{"formula": "first transition state in the aqueous cleavage of the Si-C bond of SiF3-CH2Cl (a cluster model of a low-k film, as made or after a plasma) by acid hydrolysis with H3O⁺", "case": "3 further explicit waters, etchant at 1 mol/L, associative path; at this point: Si-O forms and H transfer", "xc": "B3LYP-D4/C-PCM", "Si(central)–C(leaving) bond length [Å]": 1.900, "unsigned wavenumber of the imaginary mode [1/cm]": 499, "length of the forming Si–O bond [Å]": 1.878, "angle θ between the incipient bond and the bond to the leaving group (LG) [degrees]": 178}
{"formula": "the product complex of the gas-phase ligand exchange Co(CH2CHCH2)(CO)3 + SiCl4 → CoCl(CO)3 + SiCl3CH2CHCH2", "case": "singlet", "xc": "ωB97X-V", "distance between the Si and C atoms that become bonded in the reaction [Å]": 1.86, "Mayer bond order for the silicon–carbon bond established in the course of the reaction": 1.11}
{"formula": "first transition state in the aqueous cleavage of the Si-C bond of Si(OSiH3)2(OH)-CH3 (a cluster model of a low-k organosilicate) by OH⁻ with N(CH3)4⁺", "case": "3 further explicit waters, etchant at 1 mol/L, its parts already together, associative path; at this point: Si-O forms", "xc": "B3LYP-D4/C-PCM", "Si(central)–C(leaving) bond length [Å]": 1.856, "unsigned wavenumber of the imaginary mode [1/cm]": 125, "length of the forming Si–O bond [Å]": 2.464, "angle θ between the incipient bond and the bond to the leaving group (LG) [degrees]": 82}
{"formula": "transition state of the gas-phase reaction MoOCl4 + Si(CH3)(OSiH3)3 → Mo(OSi(OSiH3)3)(CH3)Cl4", "case": "singlet path; second reactant: a molecular model of a methyl; surface modeled: a low-k organosilicate", "xc": "ωB97X-V", "length of the Si-C bond being cleaved [Å]": 2.22, "MBO of the breaking Si–C bond": 0.39, "length of the forming Mo–C bond [Å]": 2.31, "Mayer bond order between the bond-forming Mo and C atoms": 0.75, "length of the forming Si–O bond [Å]": 2.07, "Mayer bond order between the bond-forming Si and O atoms": 0.36}
{"formula": "transition state of the gas-phase reaction Ru(C2H5)Cp(CO)2 + Si(OH)(OSiH3)3 → Ru(C2H5)(OH)(CO)2 + Si(OSiH3)3(cyclo[CHCHCHCHCH])", "case": "singlet path, step 1 of 2; second reactant: a molecular model of a lone silanol; surface modeled: silica", "xc": "ωB97X-D3(BJ)", "remark": "another of the model's groups binds in the highest saddle, which may lie too low", "distance between the Si and C atoms that become bonded in the reaction [Å]": 2.27, "Mayer bond order for the silicon–carbon bond established in the course of the reaction": 0.45}